crystal; system; theory; remark; result
rock salt Al0.75Sc0.25N with Ca on 4.17% of the cation sites and Hf on 4.17% of the cation sites; stress-free, one quasi-random Al32Sc12Hf2Ca2N48 cell; LDA; not checked against measurements; unit-cell dimension a 4.196 Å
(Sr, Si)-codoped GaN in the rocksalt structure (4.17% and 4.17% of cation sites, respectively); zero stress, one Ga44Sr2Si2N48 special quasirandom structure (SQS); LDA; not checked against measurements; unit-cell dimension a 4.225 Å
rock salt Al0.67Sc0.33N with Ca on 4.17% of the cation sites and Hf on 4.17% of the cation sites; stress-free, one quasi-random Al28Sc16Hf2Ca2N48 cell; r2SCAN+rVV10; not checked against measurements; unit-cell dimension a 4.274 Å
Y/W co-substituted Pca2₁ Hf0.5Zr0.5O2 (Y on 6.25% of cation sites, W on 3.12% of cation sites); zero stress, one Zr15Hf14Y2WO64 special quasirandom structure (SQS); LDA; not checked against measurements; "unit-cell dimension a 5.207 Å; lattice constant b 5.011 Å; c-axis lattice parameter 5.029 Å"